Relaxed structures from a DFT study of a Ga vacancy near the interface of pseudomorphic Al0.25Ga0.75N on GaN(0001)

They can include metastable forms and reference structures, such as a clean host or a free molecule. Learned potentials proposed many of the starting structures, and made any amorphous part.

A periodic cell (Al40Ga279N320, charge +1), relaxed in HSE06:
639
Lattice="12.7344 11.0283 0 -12.7344 11.0283 0 0 0 25.7721" pbc="T T T"
N -0.001 1.84 0.712
N -4.779 4.594 0.711
N -1.591 4.594 0.712
N 1.589 4.594 0.713
N 4.776 4.594 0.714
N -6.368 7.352 0.668
N -3.185 7.354 0.712
N -0.001 7.352 0.668
N 3.182 7.355 0.713
N 6.366 7.352 0.67
N -11.142 10.108 0.712
N -7.962 10.108 0.713
N -4.775 10.108 0.713
N -1.595 10.108 0.713
N 1.592 10.108 0.712
N 4.772 10.108 0.713
N 7.96 10.109 0.713
N 11.139 10.108 0.713
N -9.552 12.866 0.669
N -6.368 12.869 0.714
N -3.185 12.867 0.669
N -0.001 12.869 0.713
N 3.182 12.866 0.668
N 6.366 12.869 0.712
N 9.55 12.866 0.667
N -4.779 15.622 0.715
N -1.591 15.622 0.714
N 1.589 15.622 0.712
N 4.776 15.622 0.712
N -3.185 18.383 0.714
N -0.001 18.381 0.669
N 3.183 18.383 0.712
Ga -3.185 3.671 1.335
Ga -0.002 3.676 1.349
Ga 3.182 3.671 1.336
Ga -4.781 6.436 1.335
Ga -1.588 6.436 1.335
Ga 1.585 6.436 1.336
Ga 4.779 6.436 1.337
Ga -9.552 9.19 1.349
Ga -6.369 9.184 1.335
Ga -3.185 9.19 1.348
Ga -0.001 9.184 1.335
Ga 3.182 9.191 1.349
Ga 6.366 9.185 1.336
Ga 9.55 9.191 1.349
Ga -7.965 11.95 1.336
Ga -4.772 11.95 1.337
Ga -1.598 11.95 1.336
Ga -11.139 11.95 1.336
Ga 1.596 11.95 1.335
Ga 4.77 11.951 1.335
Ga 7.963 11.951 1.335
Ga 11.136 11.951 1.335
Ga -3.185 14.699 1.337
Ga -0.001 14.704 1.349
Ga 3.183 14.699 1.335
Ga 6.366 14.705 1.348
Ga -4.781 17.465 1.337
Ga -1.588 17.465 1.336
Ga 1.586 17.464 1.335
Ga 4.779 17.464 1.335
Ga -0.001 20.213 1.335
Ga -6.369 14.704 1.35
N -3.185 3.674 3.292
N -0.001 3.676 3.301
N 3.183 3.674 3.294
N -4.778 6.434 3.292
N -1.591 6.434 3.292
N 1.589 6.434 3.293
N 4.776 6.434 3.294
N -9.552 9.19 3.301
N -6.368 9.188 3.292
N -3.184 9.19 3.3
N -0.001 9.188 3.293
N 3.183 9.191 3.301
N 6.366 9.189 3.293
N 9.55 9.191 3.301
N -11.142 11.949 3.293
N -7.962 11.948 3.294
N -4.775 11.948 3.294
N -1.594 11.948 3.293
N 1.593 11.948 3.292
N 4.773 11.949 3.292
N 7.96 11.949 3.292
N 11.14 11.949 3.292
N -6.368 14.705 3.303
N -3.185 14.702 3.295
N -0.001 14.705 3.301
N 3.183 14.702 3.292
N 6.366 14.705 3.3
N -4.778 17.463 3.295
N -1.591 17.463 3.294
N 1.589 17.463 3.292
N 4.776 17.462 3.292
N -0.001 20.217 3.292
Ga -0.001 1.837 3.928
Ga -4.775 4.596 3.928
Ga -1.594 4.596 3.928
Ga 1.591 4.596 3.928
Ga 4.773 4.596 3.928
Ga -6.368 7.352 3.931
Ga -3.185 7.351 3.928
Ga -0.002 7.352 3.931
Ga 3.181 7.352 3.927
Ga 6.366 7.353 3.931
Ga -11.144 10.11 3.928
Ga -7.959 10.109 3.928
Ga -4.777 10.108 3.927
Ga -1.592 10.109 3.928
Ga 1.59 10.11 3.928
Ga 4.775 10.111 3.928
Ga 7.957 10.111 3.927
Ga 11.143 10.111 3.928
Ga -9.552 12.866 3.931
Ga -6.369 12.865 3.928
Ga -3.184 12.866 3.931
Ga 0 12.865 3.927
Ga 3.183 12.867 3.931
Ga 6.366 12.866 3.928
Ga 9.55 12.867 3.931
Ga -4.775 15.624 3.929
Ga -1.593 15.624 3.928
Ga 1.593 15.624 3.927
Ga 4.774 15.624 3.928
Ga -3.184 18.381 3.928
Ga 0 18.381 3.93
Ga 3.183 18.379 3.928
N 0 1.838 5.886
N -4.776 4.595 5.885
N -1.593 4.595 5.885
N 1.591 4.596 5.886
N 4.774 4.595 5.888
N -6.368 7.352 5.887
N -3.185 7.351 5.885
N -0.001 7.352 5.887
N 3.181 7.353 5.885
N 6.366 7.354 5.889
N -11.143 10.11 5.886
N -7.959 10.109 5.886
N -4.777 10.108 5.885
N -1.592 10.108 5.885
N 1.59 10.11 5.886
N 4.774 10.111 5.885
N 7.958 10.111 5.885
N 11.143 10.111 5.885
N -9.552 12.866 5.887
N -6.368 12.866 5.887
N -3.184 12.866 5.889
N 0 12.866 5.885
N 3.183 12.867 5.887
N 6.366 12.866 5.885
N 9.55 12.867 5.887
N -4.776 15.624 5.889
N -1.592 15.624 5.887
N 1.592 15.624 5.885
N 4.775 15.624 5.885
N -3.184 18.381 5.887
N 0.001 18.382 5.886
N 3.184 18.38 5.885
Ga -3.185 3.677 6.52
Ga -0.002 3.677 6.519
Ga 3.181 3.676 6.518
Ga -4.776 6.432 6.52
Ga -1.593 6.433 6.52
Ga 1.59 6.433 6.519
Ga 4.772 6.435 6.515
Ga -9.551 9.19 6.519
Ga -6.368 9.189 6.519
Ga -3.184 9.189 6.519
Ga -0.001 9.19 6.519
Ga 3.182 9.191 6.519
Ga 6.366 9.194 6.517
Ga 9.55 9.194 6.516
Ga -11.144 11.947 6.52
Ga -7.961 11.946 6.518
Ga -4.776 11.944 6.515
Ga -1.59 11.945 6.516
Ga 1.592 11.947 6.519
Ga 4.775 11.949 6.519
Ga 7.958 11.949 6.52
Ga 11.142 11.949 6.52
Ga -6.369 14.704 6.518
Ga -3.183 14.704 6.517
Ga 0.002 14.704 6.516
Ga 3.184 14.705 6.519
Ga 6.367 14.705 6.519
Ga -4.776 17.463 6.517
Ga -1.59 17.463 6.514
Ga 1.593 17.462 6.519
Ga 4.775 17.461 6.519
Ga 0 20.22 6.519
N -3.184 3.677 8.477
N -0.001 3.677 8.479
N 3.181 3.676 8.476
N -4.776 6.433 8.477
N -1.593 6.433 8.477
N 1.591 6.433 8.477
N 4.771 6.436 8.473
N -9.552 9.19 8.479
N -6.368 9.189 8.477
N -3.184 9.189 8.479
N 0 9.19 8.477
N 3.182 9.191 8.479
N 6.366 9.195 8.475
N 9.551 9.195 8.477
N -11.143 11.948 8.478
N -7.961 11.946 8.476
N -4.776 11.943 8.472
N -1.589 11.945 8.475
N 1.591 11.947 8.477
N 4.775 11.949 8.477
N 7.958 11.948 8.477
N 11.143 11.949 8.477
N -6.368 14.704 8.484
N -3.183 14.704 8.481
N 0.003 14.703 8.476
N 3.184 14.705 8.476
N 6.367 14.705 8.479
N -4.775 17.463 8.481
N -1.589 17.464 8.472
N 1.593 17.462 8.476
N 4.775 17.461 8.477
N 0 20.221 8.477
Ga 0 1.838 9.111
Ga -4.775 4.595 9.112
Ga -1.594 4.596 9.112
Ga 1.59 4.596 9.111
Ga 4.767 4.6 9.101
Ga -3.185 7.349 9.111
Ga -6.368 7.35 9.109
Ga -0.002 7.351 9.108
Ga 3.179 7.354 9.11
Ga 6.36 7.359 9.097
Ga -11.143 10.111 9.111
Ga -7.959 10.107 9.111
Ga -4.777 10.105 9.11
Ga -1.591 10.107 9.11
Ga 1.589 10.111 9.111
Ga 4.774 10.113 9.11
Ga 7.957 10.113 9.11
Ga 11.145 10.113 9.11
Ga -9.552 12.866 9.109
Ga -6.368 12.857 9.1
Ga -3.183 12.857 9.096
Ga 0.001 12.864 9.11
Ga 3.183 12.867 9.108
Ga 6.367 12.866 9.111
Ga 9.55 12.868 9.109
Ga -4.774 15.625 9.096
Ga -1.585 15.628 9.098
Ga 1.595 15.625 9.11
Ga 4.775 15.624 9.111
Ga -3.177 18.386 9.098
Ga 0.004 18.384 9.107
Ga 3.185 18.379 9.111
N 0.001 1.836 11.071
N -4.774 4.596 11.07
N -1.595 4.596 11.07
N 1.593 4.597 11.071
N 4.77 4.603 11.062
N -3.185 7.347 11.07
N -6.367 7.35 11.065
N -0.002 7.351 11.065
N 3.181 7.352 11.072
N 6.359 7.356 11.054
N -11.143 10.113 11.071
N -7.956 10.11 11.071
N -4.778 10.107 11.071
N -1.591 10.107 11.069
N 1.587 10.112 11.07
N 4.774 10.113 11.07
N 7.956 10.11 11.071
N 11.147 10.113 11.07
N -9.548 12.868 11.068
N -6.364 12.857 11.062
N -3.185 12.857 11.053
N -0.003 12.865 11.071
N 3.181 12.867 11.065
N 6.366 12.864 11.07
N 9.55 12.866 11.065
N -4.77 15.627 11.085
N -1.587 15.631 11.058
N 1.595 15.626 11.069
N 4.773 15.624 11.07
N -3.175 18.382 11.059
N 0.003 18.383 11.065
N 3.185 18.378 11.07
Ga -6.369 14.703 11.645
Ga -3.185 3.674 11.707
Ga -0.002 3.676 11.695
Ga 3.18 3.675 11.704
Ga -4.778 6.432 11.707
Ga -1.592 6.432 11.707
Ga 1.586 6.435 11.706
Ga 4.773 6.439 11.701
Ga -9.551 9.189 11.694
Ga -6.368 9.183 11.706
Ga -3.184 9.185 11.694
Ga 0 9.185 11.705
Ga 3.18 9.194 11.694
Ga 6.363 9.194 11.702
Ga 9.553 9.196 11.691
Ga -11.141 11.95 11.707
Ga -7.961 11.945 11.704
Ga -4.773 11.942 11.7
Ga -1.592 11.942 11.702
Ga 1.593 11.949 11.706
Ga 4.772 11.952 11.706
Ga 7.96 11.951 11.707
Ga 11.141 11.952 11.706
Ga -3.175 14.698 11.654
Ga 0.005 14.705 11.69
Ga 3.185 14.703 11.706
Ga 6.367 14.705 11.696
Ga -4.776 17.473 11.655
Ga -1.585 17.467 11.696
Ga 1.593 17.463 11.705
Ga 4.778 17.461 11.707
Ga 0.002 20.22 11.706
N -0.004 3.676 13.645
N -9.554 9.187 13.645
N -3.183 9.184 13.646
N 3.18 9.195 13.646
N 9.556 9.206 13.644
N -2.959 14.537 13.586
N -6.574 14.583 13.575
N 0.012 14.703 13.643
N 6.367 14.705 13.645
N -4.807 17.742 13.589
N -3.185 3.642 13.669
N 3.173 3.644 13.67
N -4.807 6.448 13.669
N -1.563 6.448 13.669
N 1.558 6.45 13.669
N 4.794 6.458 13.671
N -6.37 9.149 13.669
N 0.003 9.15 13.668
N 6.356 9.176 13.668
N -4.746 11.95 13.67
N -1.612 11.946 13.668
N -11.112 11.966 13.67
N -7.993 11.953 13.67
N 1.621 11.966 13.669
N 4.742 11.973 13.668
N 7.988 11.967 13.67
N 11.114 11.97 13.668
N 3.186 14.671 13.668
N -1.553 17.486 13.667
N 1.563 17.479 13.669
N 4.804 17.477 13.669
N 0.001 20.188 13.669
Ga 0 1.843 14.287
Ga -4.778 4.593 14.287
Ga -1.595 4.593 14.287
Ga 1.575 4.597 14.288
Ga 4.729 4.631 14.314
Al -6.368 7.345 14.273
Ga -3.185 7.346 14.287
Al -0.005 7.349 14.273
Ga 3.163 7.365 14.29
Al 6.304 7.396 14.298
Ga -11.139 10.111 14.287
Ga -7.965 10.093 14.288
Ga -4.775 10.084 14.289
Ga -1.588 10.087 14.288
Ga 1.589 10.111 14.287
Ga 4.759 10.127 14.288
Ga 7.959 10.117 14.287
Ga 11.151 10.123 14.288
Ga -6.362 12.806 14.314
Al -3.18 12.79 14.297
Al -9.553 12.865 14.274
Ga 0.003 12.865 14.287
Al 3.181 12.87 14.273
Ga 6.366 12.871 14.287
Al 9.55 12.869 14.273
Ga 1.604 15.626 14.287
Ga 4.78 15.622 14.287
Ga -1.542 15.655 14.306
Ga -3.131 18.413 14.307
Al 0.014 18.39 14.273
Ga 3.186 18.38 14.287
N 0 1.874 16.243
N -4.807 4.577 16.243
N -1.564 4.577 16.243
N 1.556 4.579 16.244
N -6.369 7.35 16.168
N -3.186 7.385 16.244
N -0.003 7.351 16.168
N 3.18 7.388 16.246
N 6.354 7.358 16.176
N -11.112 10.092 16.243
N -7.991 10.086 16.244
N -4.747 10.089 16.245
N -1.624 10.087 16.244
N 1.618 10.092 16.244
N 4.739 10.096 16.244
N 7.987 10.092 16.244
N 11.114 10.095 16.243
N -9.552 12.866 16.169
N -3.187 12.855 16.175
N -0.004 12.902 16.243
N 3.18 12.868 16.168
N 6.365 12.901 16.243
N 9.55 12.866 16.168
N -1.555 15.611 16.247
N 1.562 15.607 16.243
N 4.805 15.605 16.243
N -3.177 18.422 16.248
N -0.001 18.381 16.168
N 3.182 18.414 16.243
N 4.792 4.582 16.252
N -6.371 12.889 16.251
N -4.812 15.606 16.482
Ga -3.186 3.668 16.849
Al -0.006 3.676 16.846
Ga -4.784 6.435 16.849
Ga -1.588 6.435 16.85
Al -9.554 9.186 16.846
Al -3.185 9.184 16.848
Al 3.179 9.193 16.848
Al 9.553 9.205 16.85
Ga 1.599 11.951 16.85
Ga 7.965 11.956 16.849
Al 0.011 14.702 16.849
Al 6.366 14.705 16.845
Ga 4.782 17.464 16.849
Ga 3.164 3.663 16.856
Ga 1.578 6.438 16.853
Ga 4.771 6.443 16.867
Ga -6.37 9.175 16.852
Ga 0 9.178 16.852
Ga 6.361 9.199 16.856
Ga -11.14 11.95 16.85
Ga -7.98 11.937 16.856
Ga -4.771 11.94 16.867
Ga -1.59 11.939 16.856
Ga 4.765 11.957 16.851
Ga 11.134 11.956 16.85
Al -6.427 14.671 16.866
Ga -3.139 14.669 16.857
Ga 3.186 14.697 16.85
Ga -4.785 17.522 16.858
Ga -1.578 17.471 16.864
Ga 1.586 17.466 16.851
Ga 0.001 20.213 16.851
N -0.002 3.676 18.737
N -9.553 9.189 18.737
N -3.185 9.189 18.738
N 3.181 9.191 18.738
N 9.55 9.192 18.738
N -6.378 14.699 18.748
N -0.001 14.704 18.737
N 6.365 14.704 18.736
N -3.186 3.638 18.805
N 3.18 3.638 18.808
N -4.81 6.451 18.805
N -1.561 6.451 18.805
N 1.557 6.452 18.807
N 4.804 6.453 18.814
N -6.369 9.152 18.807
N -0.002 9.152 18.806
N 6.364 9.155 18.807
N -11.112 11.966 18.805
N -7.994 11.964 18.808
N -4.745 11.964 18.813
N -1.625 11.964 18.807
N 1.622 11.966 18.805
N 4.741 11.967 18.805
N 7.99 11.966 18.805
N 11.109 11.967 18.805
N -3.18 14.664 18.81
N 3.182 14.667 18.805
N -4.81 17.488 18.811
N -1.561 17.481 18.811
N 1.557 17.48 18.805
N 4.806 17.48 18.805
N -0.002 20.181 18.805
Ga -0.002 1.846 19.413
Ga -4.784 4.591 19.411
Ga -1.588 4.591 19.412
Ga 1.579 4.592 19.416
Ga 4.771 4.594 19.424
Al -6.369 7.35 19.411
Ga -3.186 7.357 19.413
Al -0.003 7.351 19.412
Ga 3.176 7.363 19.418
Al 6.36 7.358 19.419
Ga -11.137 10.105 19.413
Ga -7.969 10.101 19.415
Ga -4.77 10.098 19.417
Ga -1.6 10.101 19.415
Ga 1.596 10.106 19.413
Ga 4.764 10.109 19.415
Ga 7.964 10.109 19.415
Ga 11.136 10.108 19.414
Al -9.555 12.865 19.414
Ga -6.371 12.864 19.424
Al -3.184 12.859 19.418
Ga 0 12.873 19.415
Al 3.182 12.867 19.411
Ga 6.365 12.875 19.412
Al 9.549 12.867 19.41
Ga -4.785 15.62 19.414
Ga -1.58 15.621 19.42
Ga 1.586 15.62 19.414
Ga 4.781 15.619 19.412
Ga -3.18 18.395 19.421
Al 0.002 18.383 19.415
Ga 3.183 18.387 19.413
N -6.369 7.352 21.299
N -0.002 7.352 21.3
N 6.365 7.353 21.303
N -9.552 12.866 21.301
N -3.185 12.866 21.302
N 3.181 12.866 21.299
N 9.549 12.866 21.299
N -0.001 18.381 21.301
N -0.001 1.875 21.368
N -4.809 4.576 21.367
N -1.561 4.576 21.368
N 1.558 4.577 21.37
N 4.805 4.577 21.374
N -3.185 7.389 21.368
N 3.181 7.39 21.371
N -11.112 10.091 21.369
N -7.993 10.09 21.37
N -4.745 10.09 21.371
N -1.626 10.09 21.369
N 1.622 10.091 21.369
N 4.741 10.091 21.369
N 7.99 10.091 21.369
N 11.109 10.091 21.369
N -6.369 12.902 21.374
N -0.002 12.904 21.369
N 6.365 12.903 21.368
N -4.81 15.605 21.366
N -1.561 15.605 21.372
N 1.557 15.605 21.369
N 4.806 15.604 21.368
N -3.185 18.418 21.372
N 3.182 18.417 21.368
Ga -3.186 3.667 21.973
Al -0.003 3.676 21.975
Ga 3.179 3.666 21.978
Ga -4.785 6.437 21.973
Ga -1.586 6.437 21.974
Ga 1.581 6.438 21.976
Ga 4.78 6.439 21.979
Al -9.553 9.189 21.976
Ga -6.369 9.18 21.976
Al -3.185 9.189 21.976
Ga -0.001 9.181 21.975
Al 3.181 9.191 21.977
Ga 6.365 9.184 21.977
Al 9.549 9.192 21.977
Ga -7.97 11.95 21.978
Ga -4.769 11.949 21.979
Ga -11.138 11.951 21.975
Ga -1.6 11.95 21.977
Ga 1.598 11.952 21.975
Ga 4.766 11.953 21.974
Ga 7.965 11.953 21.974
Ga 11.133 11.952 21.974
Al -6.369 14.704 21.978
Ga -3.185 14.695 21.977
Al 0 14.704 21.977
Ga 3.183 14.696 21.974
Al 6.366 14.704 21.974
Ga -4.785 17.466 21.977
Ga -1.584 17.467 21.978
Ga 1.583 17.466 21.975
Ga 4.782 17.465 21.974
Ga -0.001 20.21 21.975
N -3.185 3.636 23.928
N 3.182 3.636 23.931
N -0.002 3.676 23.867
N -4.811 6.453 23.928
N -1.559 6.453 23.929
N 1.556 6.453 23.93
N 4.808 6.453 23.932
N -9.552 9.19 23.867
N -6.369 9.151 23.93
N -3.185 9.19 23.868
N -0.001 9.151 23.929
N 3.182 9.191 23.868
N 6.366 9.151 23.93
N 9.549 9.19 23.868
N -11.11 11.967 23.93
N -7.995 11.967 23.931
N -4.743 11.967 23.931
N -1.628 11.967 23.93
N 1.624 11.967 23.929
N 4.74 11.967 23.929
N 7.992 11.967 23.929
N 11.107 11.967 23.929
N -6.368 14.705 23.869
N -3.186 14.665 23.93
N -0.002 14.704 23.868
N 3.182 14.665 23.929
N 6.366 14.704 23.866
N -4.811 17.481 23.931
N -1.559 17.481 23.931
N 1.556 17.481 23.93
N 4.808 17.481 23.928
N -0.002 20.179 23.93
Ga -0.002 1.843 24.532
Ga -4.781 4.592 24.531
Ga -1.589 4.592 24.532
Ga 1.585 4.593 24.533
Ga 4.778 4.593 24.535
Al -6.369 7.351 24.541
Ga -3.185 7.357 24.532
Al -0.002 7.352 24.542
Ga 3.181 7.358 24.534
Al 6.366 7.353 24.543
Ga -11.139 10.107 24.533
Ga -7.965 10.106 24.533
Ga -4.772 10.106 24.534
Ga -1.598 10.106 24.533
Ga 1.594 10.107 24.533
Ga 4.769 10.108 24.533
Ga 7.962 10.108 24.533
Ga 11.137 10.107 24.533
Al -9.553 12.866 24.543
Ga -6.369 12.871 24.534
Al -3.185 12.866 24.543
Ga -0.001 12.871 24.533
Al 3.182 12.867 24.541
Ga 6.366 12.872 24.532
Al 9.549 12.867 24.541
Ga -4.781 15.621 24.535
Ga -1.589 15.621 24.534
Ga 1.587 15.621 24.533
Ga 4.779 15.621 24.532
Ga -3.185 18.386 24.534
Al -0.001 18.381 24.542
Ga 3.183 18.385 24.532
